DFT results

[r2SCAN] HfSi2 (Cmcm), interstitial Hf (remark: not checked against measurements; its lowest form is Hf on Si's site plus Si interstitial; a lower path may exist): pressure derivative of the migration enthalpy, ∂Hm/∂p, for hops along c = 1.2 Å3, effective attempt frequency from the Vineyard formula, c direction = 19 THz, unstable-mode frequency (magnitude) at the saddle point for diffusion along [001] = 2.5 THz